Computed values

r2SCAN+D3(BJ) predicts that Hg substituting for Tl in Na2TlInS4 in P2/m (1 in 4) has a net magnetic moment of the simulation cell (spin only) of 1 μB and a largest local magnetic moment (spin contribution) of 0.166 μB.